According to r2SCAN, Ga2TiZr2 in P4/mbm, #127 has a mean Bader atomic volume of zirconium of 17.0 Å³, a mean Bader atomic volume of titanium of 15.5 Å³ and a mean Bader atomic volume of gallium of 22.8 Å³.
At the r2SCAN level, dipalladium trioxide in C2/m, #12 shows a mean Bader atomic volume of palladium of 13.1 Å³ and a mean Bader atomic volume of oxygen of 10.1 Å³.